Relaxed structures from a DFT study of a free-standing (001) film of 6 cation layers cut from polar orthorhombic (Pca21) ZrO2; polar axis c, with 2 × (O replaced by NH) on each face per 27 Å² cell, faces named by its polarization as cut

They can include metastable forms, forms that only their symmetry keeps from distorting, and reference structures, such as a clean host or a free molecule. Many lattices were held, and may come from another functional. Learned potentials proposed many of the starting structures, and made any amorphous part.

A film (4 H, 4 N, 20 O and 12 Zr atoms), relaxed in r2SCAN+rVV10:
40
Lattice="5.0622 0 0 0 5.2732 0 0 0 31" pbc="T T F"
H 1.06 1.545 7.016
H 0.1 0.288 7.4
N 0.718 0.997 7.81
O 3.697 3.874 7.799
Zr 2.433 5.019 8.81
Zr 4.574 2.549 9.129
O 1.149 3.705 9.483
N 3.122 1.31 9.915
O 3.553 3.976 10.422
O 0.424 1.666 10.903
Zr 2.046 2.824 11.361
Zr 4.25 0.256 11.7
O 0.835 4.323 12.088
O 2.707 1.345 12.709
O 3.166 3.91 13.01
O 5.043 0.966 13.589
Zr 1.626 5.037 13.972
Zr 3.834 2.411 14.378
O 0.432 3.582 14.74
O 2.293 1.281 15.352
O 2.765 3.993 15.647
O 4.625 1.692 16.258
Zr 1.224 2.863 16.621
Zr 3.432 0.237 17.027
O 0.014 4.307 17.409
O 1.892 1.364 17.989
O 2.351 3.929 18.29
O 4.222 0.951 18.911
Zr 0.807 5.017 19.299
Zr 3.011 2.45 19.638
O 4.633 3.608 20.096
O 1.505 1.297 20.577
N 1.936 3.963 21.083
O 3.909 1.568 21.515
Zr 0.483 2.724 21.87
Zr 2.625 0.254 22.189
O 1.36 1.399 23.2
N 4.34 4.276 23.188
H 4.958 4.986 23.596
H 3.999 3.73 23.984

A film (4 H, 4 N, 20 O and 12 Zr atoms), relaxed in r2SCAN+rVV10:
40
Lattice="5.0622 0 0 0 5.2732 0 0 0 31.6" pbc="T T F"
H 1.745 0.95 7.016
H 0.621 1.962 7.634
N 1.399 1.345 7.889
O 4.378 3.661 8.428
Zr 2.832 2.549 9.152
Zr 0.39 5.049 9.477
O 3.924 1.071 9.809
N 1.965 3.975 10.279
O 1.503 1.373 10.672
O 4.638 4.32 11.269
Zr 2.967 0.227 11.664
Zr 0.83 2.868 12.018
O 4.199 1.726 12.379
O 2.357 3.999 13.035
O 1.871 1.281 13.295
O 0.046 3.557 13.942
Zr 3.434 2.407 14.276
Zr 1.227 5.044 14.689
O 4.598 0.904 15.01
O 2.774 3.912 15.672
O 2.283 1.357 15.93
O 0.459 4.366 16.592
Zr 3.83 0.225 16.913
Zr 1.624 2.862 17.326
O 5.011 1.714 17.657
O 3.187 3.988 18.306
O 2.7 1.27 18.565
O 0.86 3.543 19.222
Zr 4.228 2.401 19.58
Zr 2.09 5.042 19.938
O 0.419 0.948 20.328
O 3.556 3.897 20.929
N 3.092 1.294 21.319
O 1.135 4.201 21.791
Zr 4.668 0.222 22.121
Zr 2.227 2.723 22.446
O 0.679 1.611 23.168
N 3.661 3.925 23.709
H 4.44 3.308 23.959
H 3.318 4.318 24.584
